First-principles data

According to LDA, TaCs3O4 in I-42m, no. 121 has an energy of formation of -2.58 eV per atom.